Simulation summary

When Hf₃Pt₄Zn₂ in #12 is calculated with r²SCAN, the d_NN(Pt–Zn) is 2.57 Å and the d_NN(Hf–Pt) is 2.73 Å.

We ran r2SCAN+rVV10 on CsNpCuPo3 in Cmcm and found that its d_NN(Cu–Po) is 2.71 Å, its d_NN(Np–Po) is 3.11 Å and its d_NN(Cs–Po) is 3.83 Å.